Calculated properties

Crystal & Space group & System & Functional & Remark & Result \\
\hline
KCuSi4O9 & C2/m & - & PBEsol & - & compression modulus 25 GPa \\
(331)-oriented ZrIr2Zn surface & Fm-3m & - & r2SCAN & - & surface formation energy 2.38 J m-2 \\
(0001)-oriented 3R-indium monoselenide surface & - & - & r2SCAN & - & surface formation energy 0.03 J m-2 \\
B4As3S4 & P-3 & - & G₀W₀@r2SCAN (with r2SCAN's spin-orbit coupling added) & - & calculated G0W0+SOC direct band gap 2.55 eV; calculated difference between the direct and fundamental band gaps (G0W0+SOC) 0.20 eV \\
ordered Hg0.5Cd0.5SiAs2 & Pc & - & HSE06 & - & calculated bandgap energy 1.09 eV \\
NiAu7In & P312 & - & r2SCAN & - & volume 17.1 A^3/atom \\
(112)-oriented RaNi2P4 surface & Immm & spin-restricted & r2SCAN & - & work function φ 3.60 eV \\
GaAl3N4 & P63mc & - & r2SCAN & - & energy separation between the CBM and the opposite-spin conduction band edge 0.00 eV; energy of the next band above the CBM at the same k-point, relative to the CBM 1.99 eV; smallest separation ΔE_min to the next band for near-edge hole states 0.00 eV; mh* along the lightest direction 0.58 m_e; largest principal effective mass of holes 3.20 m_e; depth of the highest opposite-spin valence state below the valence band maximum 0.00 eV \\
KGe5P7 & P2/m & - & HSE06 & - & calculated direct band gap 0.87 eV \\
ordered Mg0.75Cd0.25VF4 & Cmm2 & - & r2SCAN+U & the magnetic order is undecided & magnetic moment 0.25 μB per atom \\
VW2B4 & Immm & - & r2SCAN & - & largest atom-resolved magnetic moment 0.46 μB; magnetisation μ0M 0.00 T; absolute DOS spin polarization at EF 0.00 %; energy by which FM order is favored over the best competing order -9 meV per magnetic atom \\
BaSi4O9 & Ama2 & - & HSE06 & - & volume 15.1 A^3/atom \\
Pt4P & R-3m & - & r2SCAN & - & mass per unit volume 17.07 g/cm^3; E_coh 5.37 eV atom⁻¹; D(EF) 0.494 per eV per atom \\
Mo3Cr23Fe2Zn2 & Amm2 & - & PBEsol & the magnetic order is undecided & largest atom-resolved magnetic moment 1.53 μB; magnetisation μ0M 0.12 T; absolute DOS spin polarization at EF 3 % \\
(113)-oriented TaW7 surface & P4/mmm & - & r2SCAN & - & work function φ 4.47 eV \\
(021)-oriented PdHf7O16 surface & C2/c & - & r2SCAN & perhaps lowered by a distortion & surface formation energy 1.45 J m-2 \\